Simulation summary

We ran DFT-PBEsol on hexagonal Ba2Mg6Si3 [#189] and found that its atomic volume is 25 Å^3/atom.
When the tetragonal AlNaSe2 (110) surface [#122] (9.4 Å thin film) is calculated with DFT-HSE06, the calculated Eg (direct) is 3.705 eV.
When Ba3IrC3N3 [P63/m] is calculated with N12-SX, the calculated Eg (direct) is 1.768 eV.
When a neutral Rh vacancy in Rh3Sn7 [Im-3m] (40-atom cell, Sn-rich) is calculated with r2SCAN+SOC (remark: doubtful: it includes the strain energy of another functional's geometry), the formation energy is 1.4 eV.